First-principles data

With r2SCAN on HSE06 geometries, we obtain for a substitutional Ti impurity at the Y site in C-type Y2O3 (charge +2, spin 1/2, on the Y site with 6 O at a mean 2.28 Å, about C1 symmetry, nucleus: O with 1 Ti at 1.94 Å and 3 Y at 2.41 to 2.51 Å, 2.98 Å from the atom with the most spin) (remark: in a test radical the isotropic part was over 25% off the all-electron value) a ¹⁷O hyperfine coupling (A_xx + A_yy + A_zz)/3 of -6.08 MHz and an A_dip(¹⁷O) (A∥ = A_iso + 2A_dip) of -6.31 MHz. With r2SCAN on HSE06 geometries, we obtain for Ti on Hf's site next to Zr on Hf's site in monoclinic HfO2 in P21/c (charge +1, spin 1/2, about C1 symmetry, nucleus: O with 3 Hf at 2.15 to 2.24 Å and 1 Ti at 2.24 Å, 2.83 Å from the atom with the most spin) (remark: in a test radical the isotropic part was over 25% off the all-electron value) a ¹⁷O hyperfine coupling (A_xx + A_yy + A_zz)/3 of -2.95 MHz and an A_dip(¹⁷O) (A∥ = A_iso + 2A_dip) of -3.45 MHz. Calculations on the Ca-Mg pair (Ca_Al–Mg_Al) in α-Al2O3 in R-3c (charge -1, spin 1/2, about C1 symmetry, nucleus: O with 2 Al at 1.85 to 1.92 Å, 1 Mg at 1.99 Å and 1 Ca at 2.12 Å, with the most spin) with PBEsol on HSE06 geometries yield a ¹⁷O hyperfine coupling (A_xx + A_yy + A_zz)/3 of -47.2 MHz, an A_dip(¹⁷O) (A∥ = A_iso + 2A_dip) of -67.2 MHz, a C_Q(¹⁷O) of -6.41 MHz and a net spin within the atom's Voronoi cell of 0.420 electrons. Calculations on a substitutional Mn impurity at the Ti site in rutile (TiO2) (charge -1, spin 2, about D2h symmetry, nucleus: O with 2 Ti at 1.89 to 1.98 Å and 1 Mn at 1.95 Å, 1.95 Å from the atom with the most spin, mean of 4 alike) with PBEsol on HSE06 geometries yield a ¹⁷O hyperfine coupling (A_xx + A_yy + A_zz)/3 of -1.31 MHz, an A_dip(¹⁷O) (A∥ = A_iso + 2A_dip) of 1.60 MHz, a C_Q(¹⁷O) of -2.92 MHz and a net spin within the atom's Voronoi cell of 0.025 electrons.